{"compound": "a-InGaZnO4", "system": "O atom (neighbours Ga at 1.92 Å (which has 5 O), Zn at 1.92 Å (3 O), Zn at 1.97 Å (4 O); 3.32 Å from the defect) at an O vacancy (charge 0; the missing O was bonded to 1 In, 1 Ga and 2 Zn; nearest metals Ga at 1.8 Å, In at 2.3 Å, Zn at 2.5 Å, Zn at 2.5 Å and Zn at 3.2 Å)", "method": "LAK ΔSCF on r2SCAN geometries", "remark": "not checked against measurements; a learned potential made the glass", "core-level O 1s binding-energy shift (relative to its element's mean in the defect-free film) [eV]": 0.11}